First-principles data

Calculations on a neutral P monovacancy in ordered Al₀.₇₅Ga₀.₂₅P [P4̄3m, No. 215] (32 atoms per supercell, pure elements as reference) with PBE+D4 (remark: doubtful: it includes the strain energy of another functional's geometry) yield a defect formation energy of 4.31 eV.